Q: What does HSE give for an O vacancy holding one H (charge 0; as H on metal; the missing O was bonded to 1 In and 3 Ga; nearest metals Ga at 1.9 Å, Ga at 2.1 Å, In at 2.3 Å, Ga at 2.3 Å and In at 3.5 Å) in amorphous In-Ga oxide (In:Ga = 1:5) (remark: not checked against measurements; a learned potential made the glass; it may ionize in a larger cell)?
A: The relative energy referenced to the average of the two adjacent charge states (if positive, not stable at any Fermi level) is 0.73 eV.

Q: What does r2SCAN+rVV10//rev-vdW-DF2 give for the reaction Ru(CH2CHCH2)2* + O* → Ru(CH2CHCH2)(CH2CCH2)* + OH* on Ru(0001) (remark: the same calculation in rev-vdW-DF2 missed its lab check; the barrier may be far too high, as the path may not begin at the reactant's lowest pose)?
A: The activation energy relative to the separately adsorbed reactants is 2.13 eV.

Q: What does r²SCAN give for an unsupported nanowire of diameter 1 nm with its axis along [110], made of CoSi in P213, #198 (46-atom Co23Si23 repeat unit)?
A: The proportion of bulk bonds up to 2.75 Å long missing from the unrelaxed as-cut structure is 24 % and the fraction of undercoordinated atoms in the ideal bulk-cut structure is 70 %.

Task: estimate the GGA-PBEsol result for rutile TiO2 with 1 Ti replaced by Gd and 1 by Ta in a supercell of 8 formula units (lowest-energy configuration in the search, zero-stress geometry, symmetry Cm, a ≤ b along the parent rutile axes) (remark: not checked against measurements; its symmetry isn't settled).
Answer: lattice parameter a 4.723 Å, b 4.723 Å, lattice parameter c 3.035 Å, formula unit volume Vfu 33.82 Å3 and largest absolute difference between a cell angle and 90° 2.6 degrees

Task: estimate the r²SCAN result for an O atom (neighbours Zn at 1.87 Å (which has 4 O), In at 2.05 Å (4 O), In at 2.10 Å (3 O); 2.97 Å from the defect) at an O vacancy holding one H (charge 0; as H on metal; the missing O was bonded to 1 In, 1 Ga and 2 Zn; nearest metals Ga at 1.9 Å, Zn at 2.0 Å, In at 2.2 Å, Zn at 2.7 Å and Ga at 3.5 Å) in amorphous InGaZnO4 of low density (5.53 g/cm³) (remark: not checked against measurements; a learned potential made the glass; it may ionize in a larger cell; this form is never the stable one in HSE06).
Answer: ¹⁷O a_iso -60.4 MHz, smallest-magnitude ¹⁷O A-tensor principal component -50.7 MHz, ¹⁷O HFC tensor principal value of intermediate magnitude -51.1 MHz and principal ¹⁷O HFCC (largest in magnitude) -79.5 MHz

Q: What does PBEsol + Boltzmann transport with a constant mean free path give for AgPd2Ca2 in Immm, #71 (r2SCAN-relaxed structure, a < b < c) (remark: not checked against measurements)?
A: The transverse orbital magnetoresistance Δρ/ρ at Bλ = 100 T nm (averaged over three axes) is 0.83 %, the transverse orbital magnetoresistance Δρ/ρ at Bλ = 1000 T nm (averaged over three axes) is 33 %, the orbital LMR at B × MFP = 100 T nm (mean of three axes) is 0.27 % and the orbital LMR at B × MFP = 1000 T nm (mean of three axes) is 8.8 %.

Task: estimate the LC-ωPBE-D3(BJ)/SMD//B3LYP-D4 result for HF-induced splitting of Ge(SiH3)2F-SiH3 (SiGe model cluster) at its Ge–Si bond under aqueous conditions (3 extra explicit H2O, [etchant] = 1 M, associative pathway) (remark: this method missed its lab check).
Answer: reactant-complex free energy at 25 °C, referenced to the free reactants 25.3 kJ mol⁻¹, Gibbs free energy change for forming the intermediate adduct from the separated reactants at 25 °C 39.2 kJ mol⁻¹, free-energy change from the separated reactants to the second transition state (Ge–Si bond scission accompanied by hydrogen transfer) at 25 °C 167.8 kJ mol⁻¹ and G(product complex) − G(separated reactants) at 25 °C 9.8 kJ mol⁻¹

Task: estimate the r2SCAN+rVV10//PBE0-D3(BJ) result for the gas-phase reaction WO2Br → WOBr + O (remark: not checked against measurements).
Answer: molar reaction enthalpy at 298 K 702.6 kJ mol⁻¹

Task: estimate the r²SCAN result for gadolinium-doped wurtzite AlN (33.3% of cation sites) ((0001) film, in-plane biaxial strain -1%, a single quasi-random Al32Gd16N48 configuration) (remark: not checked against measurements).
Answer: static dielectric tensor component ε11 = ε22 at constant strain (3 ∥ c) 10.82 and c-axis static dielectric constant, strain-clamped 13.28

Q: What does PBE0-D3(BJ) give for gaseous MgCp(OEt)?
A: The smallest Mg-C interatomic distance, central atom to ligand is 2.301 Å, the d_max(Mg-C), center to ligand is 2.305 Å, the d(Mg-O), centre to ligand is 1.768 Å, the IAO atomic charge at the Mg center is 1.76 e and the Q_Bader of the central Mg is 1.73 e.

Q: What does HSE give for an O atom (bonded to 2 Si at 1.61 to 1.64 Å with an angle of 153°; 0.4 Å into the amorphous SiO2 from the interface) in a stack of SiO2 on (110) silicon (remark: one small model of the interface)?
A: The ground-state IAO charge of O is -0.91 e.

Task: estimate the transition-state theory on rev-vdW-DF2//r2SCAN+rVV10 result for the reaction AsH3(g) + CH3* → AsH2* + CH4(g) (exchange with a surface group; the molecule's H atom bonds to the surface group's C atom, and the rest of the molecule stays on the surface) at a surface In atom on mixed-dimer (2×4) reconstruction of otherwise bare InP(001) (H adsorbed on a neighbouring P atom, 2.77 nm² slab cell) (remark: not checked against measurements).
Answer: log₁₀ of the rate of crossing the barrier from the gas, per free site, in s⁻¹, at p = 1 Torr and T = 400 °C -6.0, log₁₀ of the rate of crossing the barrier from the gas, per free site, in s⁻¹, at p = 1 Torr and T = 550 °C -4.6, log₁₀ of the rate of crossing the barrier from the gas, per free site, in s⁻¹, at p = 1 Torr and T = 700 °C -3.5 and log10 of the surface reaction rate constant in s⁻¹, starting from the adsorbed state, at 400 °C 2.3

Task: estimate the r2SCAN + T-matrix and Boltzmann transport result for Y on Si's site in beta-Si3N4 in P63/m (charge -1, no free-carrier scattering, 1e20 defects/cm³) (remark: this method missed its lab check on dopants that give free carriers; the defect's scattering is probably a little low; this method makes the pure crystal's conductivity far too high).
Answer: κL (⊥ c, 300 K) 43.3 W m⁻¹ K⁻¹ and c-axis lattice thermal conductivity κL at room temperature 76.8 W m⁻¹ K⁻¹

Task: estimate the r²SCAN result for an unsupported nanowire of diameter 0.44 nm with its axis along [111], made of ZrN in Fm-3m, #225 (10-atom Zr5N5 repeat unit) (remark: this method missed its lab check on elements' work functions; magnetic here, unlike the bulk, perhaps spuriously; counted from a Fermi level inside its gap).
Answer: work function 2.93 eV

Q: What does B3LYP-D4/C-PCM give for the transition state in the aqueous cleavage of the Y-O bond of YCl2(H2O)-OY(OH)2(H2O) (a cluster model of Y2O3) by OH⁻ (3 further explicit waters, etchant at 1 mol/L, hydrolysis; at this point: Y-O breaks)?
A: The length of the Y–O bond to the leaving group is 3.480 Å and the imaginary-mode frequency νi (magnitude) is 67 cm^-1.

Task: estimate the transition-state theory on ωB97M-V//r2SCAN+rVV10 result for the etch step (*Ge)(*GeCl)(*Si)SiCl + HCl(g) → (*GeCl)(*Si)SiCl2 + *GeH (HCl breaking the Si-Ge back bond) on Si0.5Ge0.5(100)-(2×1), with one Cl on each dimer atom (1.22 nm² supercell) (remark: r2SCAN+rVV10 missed its lab check on barriers; one random arrangement of the alloy).
Answer: log10 of the rate per vacant site in s⁻¹ for barrier crossing from the gas phase, 1 Torr and 25 °C -24.5, log10 of the rate per vacant site in s⁻¹ for barrier crossing from the gas phase, 1 Torr and 250 °C -12.8, log10 of the rate per vacant site in s⁻¹ for barrier crossing from the gas phase, 1 Torr and 600 °C -6.4 and log10 of the surface reaction rate constant in s⁻¹ at 25 °C, from the adsorbed state -17.9

Q: What does harmonic transition-state theory on RPBE//rev-vdW-DF2 give for the reaction MoHCp(CO)3* + O* → MoHCp(CO)2* + CO2* on Mo(110) (remark: only an estimate, as no saddle converged)?
A: The log10 of the forward rate constant in s⁻¹ at 200 °C, per site at unit coverages is -5.3, the log10 of the forward rate constant in s⁻¹ at 300 °C, per site at unit coverages is -2.0, the log10 of the forward rate constant in s⁻¹ at 400 °C, per site at unit coverages is 0.3 and the log10(k_rev/s⁻¹) at 300 °C, per site at unit coverages is 5.3.

Task: estimate the ωB97M-V//ωB97X-D3(BJ) result for gaseous ZrCpBr2 (name: dibromo(cyclopentadienyl)zirconium) (remark: not checked against measurements).
Answer: vertical ionization potential 6.95 eV and adiabatic ionization potential 6.89 eV

Q: What does ωB97X-D3(BJ) give for gaseous PbOCl2 (name: dichlorooxolead)?
A: The zero-point energy is 0.110 eV.

Task: estimate the r2SCAN+rVV10//rev-vdW-DF2 result for the dissociation of adsorbed Si2H6 into adsorbed SiH3SiH2 and H on F-precovered Ir(111) (13.6 F atoms per nm²) (supercell area of 1.03 nm²) (remark: not checked against measurements; an adsorbed state may be short-lived; it may split as it lands).
Answer: reaction energy at infinite separation of the adsorbed species -0.16 eV

Q: What does DFT-LDA give for t-phase Hf0.25Zr0.75O2 (space group P42/nmc) (stress-free, Zr24Hf8O64 SQS supercell, one configuration)?
A: The shortest pseudocubic lattice parameter is 5.024 Å, the length of the middle pseudocubic axis is 5.024 Å and the longest pseudocubic axis is 5.109 Å.

Q: What does r²SCAN give for a Zn atom (bonded to 4 O at 1.97 to 2.01 Å) in amorphous In-Ga-Zn oxide (In:Ga:Zn = 2:1:1) (defect-free, quenched sample 5) (remark: such values missed their lab check; a learned potential made the glass)?
A: The ⁶⁷Zn quadrupole coupling constant (C_Q) is -9.7 MHz and the quadrupolar asymmetry parameter ηQ is 0.56.

Task: estimate the GGA-PBEsol result for the Σ3 (110) twist grain boundary in diamond-cubic Ge (remark: not checked against measurements).
Answer: work of separation, W_sep 1.67 J/m2

Q: What does ωB97M-V//ωB97X-D3(BJ) give for the gas-phase dissociative ionization e⁻ + Zn(allyl)Me → ZnMe + allyl⁺ + 2 e⁻ (remark: not checked against measurements)?
A: The 0 K thermochemical limit for the reaction is 10.47 eV.

Q: What does r2SCAN-D4/SMD//B3LYP-D4 give for the aqueous cleavage of the Ge-Ge bond of Ge(OGeH3)3-GeH3 (a cluster model of germanium under its native oxide) by OH⁻ (3 further explicit waters, etchant at 1 mol/L, associative path) (remark: this method missed its lab check; the change with temperature is unreliable; ωB97M-V's barriers for Ge and SiGe are far above those from measured etch rates)?
A: The lg(k/s⁻¹) per bond from Eyring theory at 80 °C and c(etchant) = 1 mol/L is 0.6.

Q: What does ωB97M-V//PBE0-D3(BJ) give for the gas-phase reaction BH2(NEtMe) → BH2(NHMe) + C2H4 (remark: not checked against measurements)?
A: The enthalpy change of the reaction at 298 K is 81.0 kJ mol⁻¹, the ΔrG (298 K, 1 bar) is 35 kJ mol⁻¹, the ΔrG (500 K, 1 bar) is 2 kJ mol⁻¹ and the ΔrG (700 K, 1 bar) is -29 kJ mol⁻¹.

Task: estimate the G₀W₀@r2SCAN + r2SCAN relaxation energies result for interstitial Co in 3C-SiC in F-43m (remark: a lower state may be missing; less sure for a partly filled d or f shell; a doubtful quasiparticle; not converged with the cell's size; not checked against measurements).
Answer: ε(0/1-) − Ev 1.91 eV

Task: estimate the ωB97M-V//PBE0-D3(BJ) result for the gas-phase reaction Ti(OEt)4 + H2 → TiH(OEt)3 + EtOH (remark: not checked against measurements).
Answer: one-step activation enthalpy at 298 K relative to the separated reactants 138.2 kJ mol⁻¹, one-step free-energy barrier at T = 298 K and p = 1 bar, measured from the isolated reactants 179 kJ mol⁻¹, one-step free-energy barrier at T = 500 K and p = 1 bar, measured from the isolated reactants 205 kJ mol⁻¹ and one-step free-energy barrier at T = 700 K and p = 1 bar, measured from the isolated reactants 232 kJ mol⁻¹

Q: What does LAK on r2SCAN geometries give for an In atom (neighbours O at 2.04, 2.13, 2.14 and 2.15 Å; nearest metal Ga at 2.90 Å; 1.95 Å from the defect) at an O vacancy (charge +1; the missing O was bonded to 1 In, 1 Ga and 1 Zn; nearest metals Ga at 1.7 Å, In at 2.0 Å, Zn at 2.3 Å, In at 3.2 Å and Zn at 3.4 Å) in non-crystalline In–Ga–Zn oxide with [In]:[Ga]:[Zn] = 4:2:3 (remark: not checked against measurements; a learned potential made the glass; the isotropic part lacks core polarization; this form is never the stable one in HSE06)?
A: The isotropic hyperfine constant A_iso of ¹¹⁵In is 656 MHz, the A_min(¹¹⁵In) (hyperfine principal value of smallest magnitude) is 603 MHz, the intermediate-magnitude principal value of the ¹¹⁵In hyperfine tensor is 605 MHz and the ¹¹⁵In hyperfine interaction along the principal axis of strongest coupling is 759 MHz.

Task: estimate the HSE result for a Si atom (bonded to 3 Si at 2.35 to 2.42 Å; 0.0 Å from the defect's centre; 0.4 Å into the Si from the Si/SiO2 interface at the channel's lower face) at a Si dangling bond (backed by three Si) (charge -1; 0.4 Å into the Si from the Si/SiO2 interface at the channel's lower face) in a stack of HfO2/SiO2 on Si(001) (remark: one small model of the interface).
Answer: ground-state IAO charge of Si -0.34 e

Task: estimate the optB88-vdW//r2SCAN+rVV10 result for the reaction MoOF4 → MoOF3* + F* at a full inhibitor layer of acetylacetone (enol) (bound by Hacac → C5H7O2* + ½ H2; 3.4 per nm²) on TiN (100), bare (surface cell area 1.78 nm²) (remark: not checked against measurements).
Answer: TS energy relative to separated reactants 0.03 eV, shift of the transition-state energy by the inhibitor, inhibited less uninhibited surface, each at its best site 3.58 eV and reaction energy to the adsorbed products, relative to the separated reactants -1.32 eV

Task: estimate the rev-vdW-DF2 result for nickel cluster (n = 5) on a monolayer WS2 support (adsorption only, no surface reaction) (remark: the same calculation in r2SCAN+rVV10 missed its lab check).
Answer: energy of the heaped or upright form less the flat-lying form 0.28 eV